DFT-PBE gives InN (indium nitride) ((0001) plane strained biaxially by +2.4%) a strain normal to the (0001) plane of -1.764 %.

DFT (r2SCAN) predicts that Au5Pd3Sn8 (P-3m1) (+1.5% biaxial strain in the (0001) plane) has a strain normal to the (0001) plane of -1.426 %.

PBE+D3(BJ) predicts that Ga8TeSe7 (#156) ((0001) plane strained biaxially by -0.8%) has a strain normal to the (0001) plane of 0.476 %.

DFT-PBEsol predicts that SiGe (#160) ((0001) plane strained biaxially by +1%) has a strain normal to the (0001) plane of -0.407 %.

r²SCAN+rVV10 predicts that rhombohedral graphite (carbon) ((0001) plane strained biaxially by -2%) has a strain normal to the (0001) plane of -0.488 %.

DFT (r2SCAN) gives Cd2SSe (#187) ((0001) plane strained biaxially by +1.2%) a strain normal to the (0001) plane of -0.919 %.

DFT-PBEsol predicts that cadmium mercury zinc sulfide (CdHgZn2S4) (#156) ((0001) plane strained biaxially by +2.4%) has a strain normal to the (0001) plane of -1.746 %.

DFT-PBEsol predicts that Na6PBi (P-6m2) (+0.75% biaxial strain in the (0001) plane) has a strain normal to the (0001) plane of -0.146 %.

PBE+D3(BJ) predicts that Al2SeS (#187) ((0001) plane strained biaxially by +1.6%) has a strain normal to the (0001) plane of -0.885 %.

rev-vdW-DF2 gives SnBi2Sb2Te7 (#156) ((0001) plane strained biaxially by +1.6%) a strain normal to the (0001) plane of -1.785 %.

rVV10 predicts that GeBi2Sb2Se7 (#156) ((0001) plane strained biaxially by -1%) has a strain normal to the (0001) plane of 1.015 %.

PBE+D3(BJ) gives Nb2S2TeSe (R3m) (-0.75% biaxial strain in the (0001) plane) a strain normal to the (0001) plane of 0.166 %.

rev-vdW-DF2 predicts that ScGe2SbTe5 (P3m1) (+3% biaxial strain in the (0001) plane) has a strain normal to the (0001) plane of -2.450 %.

DFT-PBE gives rhombohedral indium oxide ((0001) plane strained biaxially by +1.2%) a strain normal to the (0001) plane of -1.175 %.

rev-vdW-DF2 gives InGa3N3Sb (#156) ((0001) plane strained biaxially by +1%) a strain normal to the (0001) plane of -0.354 %.

r²SCAN+D3(BJ) predicts that calcium phosphide (Ca2P) (#166) ((0001) plane strained biaxially by -0.5%) has a strain normal to the (0001) plane of 0.254 %.

DFT-PBE gives ruthenium cobalt platinum silicide (RuCo2PtSi8) (#160) ((0001) plane strained biaxially by -1%) a strain normal to the (0001) plane of 1.193 %.

DFT-PBEsol predicts that RuCoSi2Sb2 (#160) ((0001) plane strained biaxially by -0.5%) has a strain normal to the (0001) plane of 0.865 %.

DFT-PBEsol predicts that lithium cobalt manganese oxide (Li2CoMn3O8) (#160) ((0001) plane strained biaxially by -1%) has a strain normal to the (0001) plane of 0.808 %.

r²SCAN+rVV10 gives Sn2Sb2Te5 (#160) ((0001) plane strained biaxially by -1%) a strain normal to the (0001) plane of 1.101 %.

DFT-PBEsol predicts that Li3N (P6/mmm) (+1% biaxial strain in the (0001) plane) has a strain normal to the (0001) plane of -0.094 %.

DFT (r2SCAN) predicts that NiAs-type titanium arsenide (#194) ((0001) plane strained biaxially by +0.8%) has a strain normal to the (0001) plane of -0.744 %.

DFT-PBEsol gives CrTiCN (#160) ((0001) plane strained biaxially by -1%) (remark: not the ground state) a strain normal to the (0001) plane of 0.607 %.

DFT-PBE gives copper indium gallium oxide (Cu4InGa3O8) (#164) ((0001) plane strained biaxially by +1.5%) a strain normal to the (0001) plane of -0.691 %.